DFT results

a-InGaZnO₄ obtained at a quenching rate of 270 K ps⁻¹, O atom (neighbours Ga at 1.86 Å (which has 4 O), Zn at 1.95 Å (4 O), In at 2.09 Å (4 O)), quenched sample no. 2, free of defects; LAK ΔSCF on r2SCAN geometries (remark: not checked against measurements; a learned potential made the glass); core-level O 1s binding-energy shift (relative to its element's mean in the defect-free film) 0.58 eV
Si in Fd-3m, interstitial Pd at the coherent twin boundary on (111), charge 0; r2SCAN (VASP) (remark: not checked against measurements); segregation energy (on the lowest site in the fault, negative if bound) -0.073 eV
Si–H oxidation in Si(SiH₃)₂(OH)–H (Si model cluster) by HO₂⁻(aq), multistep oxidation in 1 M etchant with 3 extra explicit solvent waters; ωB97M-V/C-PCM//B3LYP-D4 (remark: this method missed its lab check; the change with temperature is unreliable); log10 of the Eyring rate per bond in s⁻¹ (80 °C, 1 mol/L of etchant) 4.0
slab model of the monoclinic HfO₂ (011) surface (P21/c, free-standing, 8 cation layers), after adsorption of 4 H₂O per 37 Å² on each of the two surfaces; PBEsol on r2SCAN+rVV10 geometries (remark: not checked against measurements; some molecules are loosely bound and turn easily; sensitive to the arrangement of H); magnitude of the difference between its faces' vacuum levels 0.01 eV
Mo deposition on an Mo(111) substrate by thermal ALD with sequential exposures to MoO₂Cl₂ and then H₂O, doses: 10 Pa for 2 s then 100 Pa for 10 s, with 5 s purges; a mean-field microkinetic model on optB88-vdW//rev-vdW-DF2 (worse than guessing on published processes) (remark: this model missed its lab check; no growth of Mo, with solid MoO2 favoured; that may be false, as this functional puts deposition too far uphill); net Mo growth per cycle (100 °C) 0.00 atoms/nm²; net Mo growth per cycle (200 °C) 0.00 atoms/nm²; net Mo growth per cycle (300 °C) 0.00 atoms/nm²; net Mo growth per cycle (400 °C) 0.00 atoms/nm²
methylated amorphous SiO₂ with 2.8 Si-CH₃/nm² and 1.4 OH/nm² (model of SiOCH), reaction BuSH → SBu* + H* (by S-H scission, opening one of the surface's Si-O bonds; BuSH = butanethiol), 1.45 nm² surface unit cell; rev-vdW-DF2//r2SCAN+rVV10 (remark: r2SCAN+rVV10 missed its lab check on barriers; one patch of a glass that a learned potential made; the slab may have a lower form); activation barrier (from the adsorbed state) 1.45 eV; transition-state energy (relative to the separated reactants) 0.70 eV
monoclinic ordered Hf₀.₅Zr₀.₅O₂ in Pc, no. 7, zirconium vacancy defect, net spin moment: 1 μB for charge -3, 0 μB for charge -4, metastable defect configuration for charge -4; r²SCAN (remark: one charge is never the lowest (negative U); the host also self-traps holes; from an extrapolated curve; such barriers missed their lab check, and real ones can be far lower); classical capture barrier from the configuration-coordinate curves (hole capture at charge -4) 0.05 eV
hexagonal AlN in P6₃mc, no. 186, struck Al lattice atom, wurtzite phase, 61.6 eV PKA bonded to 4 N, 192 atoms, T = 0 K, launched ~3° off [112̄0] and 33° off the vector to a bonded neighbor, aimed to miss the Al atom 3.1 Å ahead by 0.2 Å, one MD run; HSE06 on r2SCAN geometries (remark: not checked against measurements); potential energy over the perfect crystal's (at the trajectory's highest frame) 44.72 eV
zinc-blende ZnSe in F-43m, Cu on Zn's site; DD-RSH-CAM (remark: this method missed its lab check on levels); zero phonon line (electron capture at charge 0) 1.45 eV; relaxation energy (electron capture at charge 0) 0.23 eV; mean phonon energy (electron capture at charge 0) 24 meV; lower bound on the Huang Rhys factor (electron capture at charge 0) 9.3; classical barrier to nonradiative capture (electron capture at charge 0) 1.67 eV; emission peak if radiative (electron capture at charge 0) 1.23 eV
amorphous Al₂O₃ surface bearing 7.2 OH groups per nm², MoCl5 adsorbed on a full inhibitor layer of (dimethylamino)trimethylsilane (bound by SiMe3(NMe2) + H* → SiC3H9* + C2H7N; 2.7 per nm²), 1.11 nm² surface unit cell; r2SCAN+rVV10 (remark: not checked against measurements; one patch of a glass that a learned potential made; the slab has a lower form); molecular adsorption energy (negative if bound) -0.68 eV
O vacancy in W(110)/m-HfO₂(010)/W(110), distance to the outermost electrode plane 1.7 Å, interface 1, neighbours: 1 Hf, 2 W, sheet density 9.4×10¹³ cm⁻²; LAK (remark: one site in one model; only its sign was checked against measurements); shift of the electron barrier (positive if the effective work function rises) 0.02 eV
gas-phase electron-impact dissociative ionization e + ZrS₂ → ZrS⁺ + S + 2e; ωB97M-V//ωB97X-D3(BJ) (remark: not checked against measurements); thermochemical threshold energy at 0 K 11.84 eV
wurtzite GaN in P63mc, Na on Ga's site, net spin 1 μB at charge -1 and 0 μB at charge -2; HSE06 + one-dimensional multiphonon theory (remark: from an extrapolated curve; other routes probably dominate; such values missed their lab check badly, and real capture can be far faster); direct multiphonon capture cross-section at 300 K (hole capture at charge -2) 7.6e-16 cm²; direct multiphonon capture cross-section at 150 K (hole capture at charge -2) 7.6e-16 cm²; direct multiphonon capture cross-section at 450 K (hole capture at charge -2) 1.2e-15 cm²; direct multiphonon capture coefficient at 300 K (hole capture at charge -2) 7.7e-09 cm³/s; activation energy of the capture cross-section near 300 K (hole capture at charge -2) 0.02 eV
the gas-phase dissociative ionization e⁻ + NbF2Cl → NbF2⁺ + Cl + 2 e⁻; CCSD(T)//ωB97X-D3(BJ) (remark: not checked against measurements); thermochemical threshold energy at 0 K 12.50 eV
isolated neutral Tc–I diatomic system, lowest state found, E_int/Vnn, with Vnn the nuclear repulsion energy; scalar-relativistic r2SCAN (remark: not checked against measurements; r2SCAN's free Tc atom has a configuration that isn't the lowest in CCSD(T)); screening function (1.8 Å apart) 0.000391; screening function (2 Å apart) 5.31e-05; screening function (2.2 Å apart) -0.000116; screening function (2.4 Å apart) -0.000193
NiAl in Pm-3m, Ni-Al divacancy; r²SCAN (remark: not checked against measurements; its lowest form is 2 × Ni vacancy plus Ni on Al's site; a lower path may exist); migration volume 2.5 Å³; Vineyard attempt frequency 8.2 THz; magnitude of the saddle's imaginary frequency 3.9 THz